Computed values

formula  symmetry  method  formation energy [eV per atom]
rhombohedral GaIr₄Sc₃  R3̄m  r2SCAN  -0.98
Sr2Pd6SnAs  R-3m  r2SCAN  -0.64
orthorhombic AgGa₂Y₆  Immm  r2SCAN  -0.41
C22H20N2O18U2  P-1  r²SCAN+rVV10  -0.83